Simulation summary

1. CH3CHCH2* → CH2CHCH2* + H* on Ir(211): rev-vdW-DF2 C-H distance in the transition state (breaking bond) 1.38 Å, magnitude of the transition state's imaginary frequency (rigid slab) 544 cm-1, net Bader charge on the adsorbate in the transition state 0.01 e, zero-point correction to the forward barrier -0.10 eV
2. CHCHCHCCH* → CHCCHCHC* + H* on Ru(10-11): rev-vdW-DF2 C-H distance in the transition state (breaking bond) 1.61 Å, magnitude of the transition state's imaginary frequency (rigid slab) 798 cm-1, net Bader charge on the adsorbate in the transition state -1.04 e, zero-point correction to the forward barrier -0.12 eV
3. reaction tmm* → CH2C(CH)CH2* + H* on Ru/Si-terminated CsCl-type RuSi(110), tmm: trimethylenemethane: rev-vdW-DF2 C-H distance in the transition state (breaking bond) 1.69 Å, magnitude of the transition state's imaginary frequency (rigid slab) 804 cm-1, net Bader charge on the adsorbate in the transition state -1.40 e, zero-point correction to the forward barrier -0.15 eV
4. CH2NH2* → CHNH2* + H* on W(110): rev-vdW-DF2 C-H distance in the transition state (breaking bond) 1.56 Å, magnitude of the transition state's imaginary frequency (rigid slab) 1065 cm-1, net Bader charge on the adsorbate in the transition state -0.71 e, zero-point correction to the forward barrier -0.12 eV
5. cyclo[CCCH2CHCHCHCH2CH]_ad + O_ad → cyclo[CCCH2CHCHCCH2CH]_ad + OH_ad on the (211) surface of Rh: rev-vdW-DF2 C-H distance in the transition state (breaking bond) 1.48 Å, H-O distance in the transition state (forming bond) 1.22 Å, magnitude of the transition state's imaginary frequency (rigid slab) 1573 cm-1, net Bader charge on the adsorbate in the transition state -1.03 e, zero-point correction to the forward barrier -0.17 eV
6. CHCHCH2O* → CCHCH2O* + H* on Co(0001): rev-vdW-DF2 C-H distance in the transition state (breaking bond) 1.58 Å, magnitude of the transition state's imaginary frequency (rigid slab) 742 cm-1, net Bader charge on the adsorbate in the transition state -1.08 e, zero-point correction to the forward barrier -0.11 eV
7. CH3C(CH2)N* → CH3C(CH)N* + H* on Mo(111): rev-vdW-DF2 C-H distance in the transition state (breaking bond) 1.50 Å, magnitude of the transition state's imaginary frequency (rigid slab) 988 cm-1, net Bader charge on the adsorbate in the transition state -1.57 e, zero-point correction to the forward barrier -0.12 eV
8. CH3N(CH2)CHCHN(CH2)CH3(ads) → CH3N(CH2)CHCHN(CH2)CH2(ads) + H(ads) on Ni-terminated δ-Ni2Si(100) (axes b < a < c): rev-vdW-DF2 C-H distance in the transition state (breaking bond) 2.12 Å, magnitude of the transition state's imaginary frequency (rigid slab) 283 cm-1, net Bader charge on the adsorbate in the transition state -0.20 e, zero-point correction to the forward barrier -0.17 eV